First-principles data

SevenNet-0 (machine-learned potential) run on Ga4Al2As3Bi3 (P3m1) finished: cell volume per atom = 28 Å3/atom
r²SCAN run on Cu2GaVS4 (I-4) finished: cell volume per atom = 19 Å3/atom
GGA-PBEsol run on ReTiSe4 (Cmmm, #65) finished: cell volume per atom = 21 Å3/atom
HSE run on HfNb3N2 (P4mm, #99) finished: cell volume per atom = 14 Å3/atom